Simulation summary

HSE06 hybrid DFT gives KPS₃ [R3m] a calculated band gap of 3.53 eV.